DFT results

NbWO4 (space group I41md)
functional: optB86b-vdW
mean atomic volume: 11.5 Å³/atom

orthorhombic Ag2SiTe3 (space group Cmc21)
functional: r2SCAN+rVV10
modulus of elasticity in shear: 14 GPa
Young's modulus: 39 GPa

MgSc3CrZr3N8 (space group P2/m)
functional: r2SCAN meta-GGA
absolute reflectance anisotropy between polarizations at 633 nm: 5 points

tetragonal Na2BaO (space group P4/nmm)
functional: r2SCAN meta-GGA
E_f: -1.35 eV/atom

Re7Os2Pt (space group Amm2)
functional: r2SCAN meta-GGA
E_f: -0.12 eV/atom

rhombohedral Sc4NiIr2 (space group R-3m)
functional: r2SCAN meta-GGA
mean atomic volume: 18.3 Å³/atom

cubic nickel germanate (space group Fd-3m), temperature: 300, mass of: Ge, mass: 28.1
functional: Boltzmann equation in r2SCAN+U+rVV10, with Ge's mass set to 28.1
mean phonon Γ/ω at 300 K (r2SCAN+U BTE, atomic mass of one species altered): 0.87 %
fraction of κL due to wave-like tunneling at 300 K from the r2SCAN+U Boltzmann transport equation with one element's atomic mass altered: 1.32 %
τ_4ph⁻¹/τ_tot⁻¹ of heat-carrying modes (300 K, BTE, r²SCAN+U, modified mass for one element): 2.7 %
phonon MFP at 50% κL accumulation at 300 K from the r2SCAN+U BTE with the atomic mass of one element modified: 198.0 nm

trigonal WMo2O6 (space group P321)
functional: r2SCAN+U
mean free path at which the normalized cumulative κph reaches 0.5 at 300 K in r²SCAN+U BTE calculations: 182.1 nm
4-phonon to total scattering rate ratio τ_4ph⁻¹/τ_tot⁻¹ for heat-carrying modes (phonon BTE, r2SCAN+U, 300 K): 2.2 %

rhombohedral Ba3Ni2O6 (space group R-3c), temperature: 300
functional: r2SCAN+U
4-phonon to total scattering rate ratio τ_4ph⁻¹/τ_tot⁻¹ for heat-carrying modes (phonon BTE, r2SCAN+U, 300 K): 5.0 %
mean free path at which the normalized cumulative κph reaches 0.5 at 300 K in r²SCAN+U BTE calculations: 37.4 nm

CuMgHg2GaTe5 (space group C2221), temperature: 300
functional: Boltzmann equation in r2SCAN+rVV10
mean κ_lat at T = 300 K obtained by solving the phonon Boltzmann equation with r2SCAN force constants: 0.62 W/(m·K)
lowest directional κL at 300 K (r2SCAN, phonon BTE): 0.35 W/(m·K)
lattice thermal conductivity anisotropy ratio κ_max/κ_min at 300 K (BTE, r2SCAN): 2.19
mean phonon Γ/ω (r2SCAN+vdW, 300 K): 4.5 %
off-diagonal share of the lattice thermal conductivity at 300 K from r2SCAN Boltzmann transport: 18.75 %

orthorhombic Nd2MnTe7 (space group Cmcm), wavelength: 633, thickness: 10
functional: r2SCAN+rVV10
CIELAB a*: 26
yellowness (b*): -3
C* value in CIELAB colour space: 27
solar absorptance of a flat surface: 47 %
visible light transmittance of a film 10 nm thick: 71 %
hyperbolic bandwidth: 1.76 eV

orthorhombic cobaltic oxide(100) surface (space group Pbcn), no spin
functional: r2SCAN meta-GGA
E_surf: 1.61 J/m2

Bi2As (space group Imma), (010) surface
functional: r2SCAN+rVV10
E_surf: 0.37 J/m2

monoclinic Ag2InGaTe2Se2 (space group Pc)
functional: strained cells' levels (r2SCAN, without spin-orbit coupling)
deformation potential E_def of the valence band: 2.7 eV

rock-salt vanadium carbide (space group Fm-3m), spin-orbit: if heavy
functional: anisotropic Eliashberg theory in r2SCAN
anisotropic Eliashberg Tc (r2SCAN, with any spin-orbit correction): 19.7 K

rhombohedral TlCu3In7Te12I(10-11) surface (space group R3)
functional: r2SCAN+rVV10
remark: may be polar
E_surf: 0.44 J/m2

orthorhombic W4Al3B4 (space group Immm)
functional: r2SCAN+rVV10
mean atomic volume: 11.4 Å³/atom

wurtzite-derived Zn3MoN4
functional: r2SCAN meta-GGA
hole Fröhlich coupling constant α: 1.27
Fröhlich polaron binding energy for holes: 89.9 meV
m_pol* (large hole polaron): 1.971 m_0
average energy of the polar LO modes: 70 meV
clamped-ion dielectric constant ε∞ for polaron modeling: 7.05
zero-frequency permittivity ε(0) used in polaron modelling: 14.0

hexagonal Cu2PdTe3 (space group P63/mmc)
functional: r2SCAN meta-GGA
r2SCAN electron-phonon resistivity at 300 K in the lowest-resistivity direction: 48.61 μΩ-cm
resistivity ratio of the least conductive to the most conductive direction at the r2SCAN level: 1.43
phonon-limited resistivity at 77 K from the Ziman formula (r2SCAN): 12.82 μΩ-cm
r2SCAN phonon-limited TCR at 300 K: 0.343 % per K
r2SCAN Drude scattering time τ at 300 K: 6.2 fs
Drude plasma frequency calculated with r2SCAN: 3.61 eV

monoclinic ordered CdSb0.25P0.75 (space group Pc), temperature: 300
functional: r2SCAN+rVV10
maximum directional lattice thermal conductivity at 300 K from the Boltzmann transport equation with r2SCAN: 0.96 W/(m·K)
mean κ_lat at 300 K with no phonon–isotope scattering (r2SCAN phonon BTE): 0.85 W/(m·K)
4ph scattering rate Γ_4ph normalised by the total rate for heat-carrying modes at 300 K (BTE with r2SCAN force constants): 22.2 %
thermal-conductivity-weighted median phonon mean free path at 300 K from r2SCAN BTE calculations: 23.6 nm
r2SCAN phonon thermal conductivity in the a direction at 300 K from Boltzmann transport theory: 0.75 W/(m·K)
κL along b at 300 K (r2SCAN, phonon BTE): 0.84 W/(m·K)

tetragonal CoNi2Pt(221) surface (space group P4/mmm)
functional: r2SCAN meta-GGA
E_surf: 2.17 J/m2

double perovskite tricalcium tungstate
functional: r2SCAN+U
net magnetic moment μ: 0.00 μB per atom

trigonal Gd2N (space group P-3m1)
functional: r2SCAN meta-GGA
net magnetic moment μ: 0.00 μB per atom

Mg2MnF6 (space group P42/mnm), temperature: 300
functional: Boltzmann equation in r2SCAN+U
remark: without scattering by spins
r2SCAN+U direction-averaged lattice thermal conductivity κL at 300 K: 9.00 W/(m·K)
lowest directional κL at 300 K (r2SCAN+U, phonon BTE): 8.43 W/(m·K)
ratio of κph along the most conductive direction to that along the least conductive (300 K, Boltzmann equation, r²SCAN+U): 1.20

orthorhombic Al2HfO5 (space group Cmcm)
functional: r2SCAN meta-GGA
crystallographic density Dx: 5.89 g/cc
energy above the convex hull of competing phases: 99 meV/atom
E_coh: 6.88 eV/atom

Y3Ga5Si (space group P-62m), spin-orbit: if heavy
functional: r2SCAN meta-GGA
ρph(300 K) along the best-conducting direction (r2SCAN, SOC-corrected where applicable): 27.21 μΩ-cm
r2SCAN electrical resistivity anisotropy ratio (max/min, including any SOC correction): 2.00
ρph(77 K) from Ziman's resistivity formula: 6.43 μΩ-cm
temperature coefficient of the phonon-limited resistivity at 300 K (r2SCAN, with any spin-orbit correction): 0.350 % per K
electron Drude lifetime τD at T = 300 K from r2SCAN, with spin–orbit correction if any: 7.9 fs
plasma frequency (r2SCAN, with any SOC correction): 4.34 eV

triclinic Hg2In4Bi (space group P-1)
functional: r2SCAN meta-GGA
E_f: 0.01 eV/atom

cubic SrCdSi (space group F-43m)
functional: r2SCAN+rVV10
modulus of elasticity in shear: 19 GPa
Young's modulus: 51 GPa

orthorhombic CuPt3BS5 (space group P2221)
functional: r2SCAN meta-GGA
E_f: -0.49 eV/atom

monoclinic GaSb3O6 (space group P21)
functional: Meep, on r2SCAN+rVV10 with the gap of HSE06
WGP ER (λ = 193 nm): 43.4 dB
pass-axis transmittance of the wire grid at 193 nm: 28 %

HfF3 (space group Pm-3m)
functional: r2SCAN+rVV10
E_f: -3.43 eV/atom

Th3P4-type La3Se4
functional: r2SCAN, Reuss's bound at 300 K
r2SCAN-calculated K_Reuss at 300 K: 62.4 GPa